First-principles data

We ran DFT-r2SCAN on Pd2LaP in Cmcm, #63 and found that its average interband dielectric loss factor ε″ over the 800–2500 nm band is 22.
When Mo2YLaO8 in I-4, #82 is calculated with DFT-HSE06, the calculated direct band gap is 1.80 eV.
We ran r²SCAN+U on Ti2VO5 in C2/c and found that its rate of change of the band gap with pressure is -11.3 meV/GPa, its calculated V(dE_g/dV) is 2.12 eV, its calculated direct-gap volume deformation potential a_V is 2.03 eV, its logarithmic derivative of the magnetic moment with respect to volume is 0.34 and its modulus of hydrostatic compression is 188 GPa.
When kesterite-type ZnCu2SiSe4 is calculated with GW (G₀W₀@r²SCAN), the quasiparticle renormalization factor Z at the VBM is 0.72 and the renormalisation factor Z at the conduction-band minimum is 0.79.
We ran r²SCAN+rVV10 on Np2Fr2S5 in Cmce, #64 and found that its average volume per atom is 28.1 Å^3/atom.
When Al9CuSc2 in P4/mmm, #123 is calculated with DFT-r2SCAN, the plasma energy ħω_p is 4.65 eV, the root-mean-square Fermi velocity is 6.46 ×10⁵ m/s, the resistivity–mean free path product (ρλ) is 16.5 ×10⁻¹⁶ Ω m², the minimum plasma frequency is 3.60 eV, the max. plasma freq. is 5.09 eV and the figure of merit ρλ along the optimal transport axis is 14.3 ×10⁻¹⁶ Ω m².
We ran DFT-HSE06 on CsLa2AgSe4 in Cmcm and found that its calculated band-gap energy is 2.12 eV.
We ran r²SCAN+rVV10 on LiTlOsCl6 in P-31c and found that its basal-plane hole effective mass is 15 m₀.
We ran r²SCAN+rVV10 on CsNbSBr4 in C2 and found that its b-axis hole mass m_h,b is 1.6 m₀, its m_h* at 4° from [10−1] is 3.0 m₀ and its m_h* at 24° from [101] is 6.1 m₀.
We ran DFT-r2SCAN on MoVNb in I4mm, #107 and found that its ρ × λ (worst axis) is 9.25 ×10⁻¹⁶ Ω m².
We ran r²SCAN+rVV10 on GdCeSe4S2 in Amm2, #38 and found that its mean Bader charge on cerium atoms is 1.82 e, its mean Bader charge on gadolinium atoms is 1.86 e, its mean Bader charge on selenium atoms is -0.30 e and its mean Bader charge on sulfur atoms is -1.24 e.
We ran DFT-r2SCAN on Ag3RuLa4 in P4/mmm, #123 and found that its mean atoms-in-molecules (AIM) basin volume for La is 23.8 Å³, its mean atoms-in-molecules (AIM) basin volume for Ru is 26.9 Å³ and its mean atoms-in-molecules (AIM) basin volume for Ag is 29.4 Å³.